- (001) YTh₂Si₂ surface in P4/mbm: r2SCAN surface energy 1.41 J/m2
- WPt2 in Immm: r2SCAN volume 15.2 Å³/atom
- SbI3Br2Cl6 in P-1: diffusion Monte Carlo on cohesion (with LDA's fixed nodes) cohesive energy by diffusion Monte Carlo 1.94 eV per atom
- (110) Sr₃Ir₄Pb₁₃ surface in Pm3̄n: r2SCAN surface energy 0.67 J/m2